Computed values

[HSE06-D3(BJ)//r²SCAN+rVV10] (0001) surface of fluorinated α-Al₂O₃, 15.3 F atoms/nm², reaction Al* + 3 F* + 2 CO(g) → Al vacancy + AlF3(CO)2(g) at a top Al atom (originally bonded to 3 O and 3 F), surface unit cell of 1.37 nm² (remark: not checked against measurements): overall reaction energy per atom removed = 3.53 eV